DFT results

| formula | system | theory | remark | result |
|---|---|---|---|---|
| a free-standing (010) film of 4 cation layers cut from antipolar orthorhombic (Pbca) Hf0.5Zr0.5O2 | indexed on a 10.0 × 5.2 × 5.1 Å cell, Hf and Zr in alternate planes, bare | HSE06 on r2SCAN+rVV10 geometries | this method missed its lab check; the k-mesh can miss a band edge | bulk-referenced ionization potential (average of the two surfaces) 9.83 eV |
| a free-standing (100) film of 6 cation layers cut from polar orthorhombic (Pca21) ZrO2 | polar axis c, with 1 HCl taken up on each face per 26 Å² cell | r2SCAN+rVV10 | not checked against measurements; sensitive to the arrangement of H; the k-mesh can miss a band edge | ionization energy averaged over both surfaces 7.82 eV; mean electron affinity of the two faces 3.94 eV; calculated bandgap (counting any surface states) 3.9 eV |
| vacuum-separated HfO2 (001) slab containing 6 cation planes and constructed from the non-centrosymmetric orthorhombic structure (space group Pca2_1) | polar c axis, -1.5% in-plane biaxial strain, 1 OH⁻ on the P+ face and 1 H⁺ on the P− face per 25 Å² | one-shot HSE06 on r2SCAN+rVV10 orbitals and geometries | not checked against measurements; sensitive to the arrangement of H; the k-mesh can miss a band edge | ionization energy at the positive polar face 7.11 eV; ionization potential of the negatively polarized surface 7.45 eV; Eea (positively polarised face) 2.18 eV; electron affinity E_vac − EC on the side with negative bound polarization charge 2.52 eV; calculated bandgap (counting any surface states) 4.9 eV |